Calculated properties

PBEsol+DMFT predicts that As substituting for Ge (5-fold site) in Y2CoNi4Ge3 (P-4m2) (1 in 9) has a largest persistent d-electron local moment in the paramagnet of 1.379 μB and a maximum short-time (τ = 0) d-shell moment of 1.769 μB. PBEsol+DMFT predicts that the point defect Be_Fe in bcc Fe (1/32 substitution) has a largest persistent d-electron local moment in the paramagnet of 1.959 μB and a maximum short-time (τ = 0) d-shell moment of 2.453 μB. PBEsol+DMFT gives WV (#74) a largest persistent d-electron local moment in the paramagnet of 0.170 μB, a maximum short-time (τ = 0) d-shell moment of 1.816 μB and a quasi-particle mass in units of the bare band mass of 1.167. PBEsol+DMFT predicts that the point defect Fe_Mn in AlMn4Hf (#216) (1/16 substitution) has a largest persistent d-electron local moment in the paramagnet of 1.471 μB and a maximum short-time (τ = 0) d-shell moment of 2.490 μB. PBEsol+DMFT predicts that PtCuSr3O6 (#15) (remark: not the ground state) has a largest persistent d-electron local moment in the paramagnet of 0.857 μB and a maximum short-time (τ = 0) d-shell moment of 0.944 μB. PBEsol+DMFT gives Si substituting for Ni in L12 MnNi3 (Pm-3m) (1 in 24) a largest persistent d-electron local moment in the paramagnet of 3.457 μB and a maximum short-time (τ = 0) d-shell moment of 3.631 μB. PBEsol+DMFT gives CuPtCo (#107) a largest persistent d-electron local moment in the paramagnet of 1.526 μB, a maximum short-time (τ = 0) d-shell moment of 1.836 μB and a quasi-particle mass in units of the bare band mass of 5.507. PBEsol+DMFT gives the point defect Na_Fe in Pt3Fe (#123) (1/8 substitution) a largest persistent d-electron local moment in the paramagnet of 2.928 μB and a maximum short-time (τ = 0) d-shell moment of 3.061 μB. PBEsol+DMFT gives CV2 (P-3m1) a largest persistent d-electron local moment in the paramagnet of 0.107 μB, a maximum short-time (τ = 0) d-shell moment of 1.771 μB and a quasi-particle mass in units of the bare band mass of 1.206. PBEsol+DMFT gives the point defect Ga_Al in full-Heusler AlFeCo2 (1/8 substitution) a largest persistent d-electron local moment in the paramagnet of 2.571 μB and a maximum short-time (τ = 0) d-shell moment of 2.781 μB. PBEsol+DMFT gives the point defect Ga_Al in AlCo3Y2Ge4 (#115) (1/4 substitution) a largest persistent d-electron local moment in the paramagnet of 0.486 μB and a maximum short-time (τ = 0) d-shell moment of 1.484 μB. PBEsol+DMFT gives Ba substituting for Sr in cubic perovskite SrFeO3 (Pm-3m) (1 in 7) a largest persistent d-electron local moment in the paramagnet of 3.793 μB and a maximum short-time (τ = 0) d-shell moment of 3.948 μB.